First-principles data

Within DFT-LDA, In2SY2 (space group R-3m) (biaxial ε∥ = +2%, (0001) plane) is found to have a N(E) within ~0.2 eV of EF of 0.658 states/eV per atom.

Within r²SCAN, CGaLu3 (space group Pm-3m) is found to have a frequency of the lowest Γ-point optical mode (negative values denote imaginary frequencies) of 86.23 cm-1.